Computed values

At the rVV10 level, a neutral interstitial O atom (O_i) in RbTaSBr4 (C2, #5) (28-atom supercell, referenced to the pure elements) shows an E_form of -1.2 eV.
At the PBEsol level, a neutral Zn vacancy (VZn) (next to 1 S) in ordered Hg0.2Zn0.8S0.2Te0.8 (Cm, #8) (30-atom supercell, referenced to the pure elements) (remark: doubtful) shows an E_form of 2.3 eV.
According to r2SCAN, a neutral Nb vacancy (VNb) in Nb2Al (I4/mcm, #140) (24-atom supercell, Nb-rich conditions) has an E_form of 3.3 eV.
According to LDA, a neutral interstitial O atom (O_i) in V3Zn2N (P4_132, #213) (24-atom supercell, referenced to the pure elements) (remark: doubtful: it includes the strain energy of another functional's geometry) has an E_form of -1.3 eV.
According to GAM, a neutral Mg vacancy in MgScPd4Sn2 (R-3m) (32-atom cell, from the pure elements) (remark: doubtful: it includes the strain energy of another functional's geometry) has an E_form of 1.9 eV.
At the HSE06 level, a neutral S vacancy (VS) (site 2 of 3) in Al2S3 (C2/m, #12) (60-atom supercell, Al-rich conditions) (remark: doubtful: it includes the strain energy of another functional's geometry) shows an E_form of 1.9 eV.
According to HSE06, a neutral Au vacancy (VAu) (site 2 of 2) in MgAu6Ag (P-6m2, #187) (24-atom supercell, referenced to the pure elements) (remark: doubtful: it includes the strain energy of another functional's geometry) has an E_form of 0.7 eV.
At the PBEsol level, a neutral native Zn interstitial (Zn_i) in ordered Mg0.25Cd0.25Zn0.5Se (P3m1, #156) (32-atom supercell, referenced to the pure elements) shows an E_form of 1.9 eV.
At the HSE06 level, a neutral Ba vacancy (VBa) in BaCaZnTe3 (Cmcm, #63) (36-atom supercell, referenced to the pure elements) (remark: doubtful: it includes the strain energy of another functional's geometry) shows an E_form of 6.5 eV.
According to r2SCAN, a neutral interstitial Li atom (Li_i) in ordered Ga0.75Al0.25P0.5As0.5 (Pm, #6) (32-atom supercell, referenced to the pure elements) has an E_form of 0.7 eV.
At the HSE06 level, a neutral Mg-on-Ag antisite in BaMgAgGa (R3m) (32-atom cell, from the pure elements) (remark: doubtful: it includes the strain energy of another functional's geometry) shows an E_form of 0.6 eV.
According to vdW-DF-C09, a neutral Mo vacancy (site 3 of 3) in TiMo3S6Se2 (Pm) (24-atom cell, from the pure elements) (remark: doubtful: it includes the strain energy of another functional's geometry) has an E_form of 6.0 eV.